Calculated properties

r2SCAN predicts that a neutral O interstitial in NaCd2GaO4 (I-42m) (40-atom cell) has a maximum host-atom displacement of 0.750 Å.
PBEsol predicts that the point defect V<sub>Zn</sub><sup>0</sup> (6-fold site) in WZn<sub>2</sub>MgO<sub>6</sub> (R3) (supercell size: 40 atoms, reference: pure elements) has a formation enthalpy of 4.82 eV.
r2SCAN+rVV10 predicts that the Mo<sub>2</sub>As<sub>3</sub> (001) surface (P2<sub>1</sub>/m) (film 8.6 angstroms in thickness) (remark: doubtful: it includes the strain energy of another functional's geometry) has a surface energy per unit area of 1.61 J/m^2.
BEEF-vdW predicts that Nb2MoWSe8 (Pm) has a DOS near E<sub>F</sub> (about ±0.4 eV) of 0.417 states/eV per atom.